First-principles data

Compound & System & Method & Remark & Segregation energy from a substitutional site in bulk RhAl (negative if bound) (most stable site) [eV] \\
\hline
Zn→Al substitution (Zn in place of Al) at the Σ3 (112)[1-10] symmetric tilt GB in CsCl-structure RhAl & area per solute atom of 0.87 nm² & r²SCAN & not checked against measurements & -0.01 \\